{"formula": "AsSeCl", "sg": "P63mc", "case": "sheet, 1 layer", "xc": "rVV10", "remark": "doubtful", "E_vac − E_CBM [eV]": 5.7}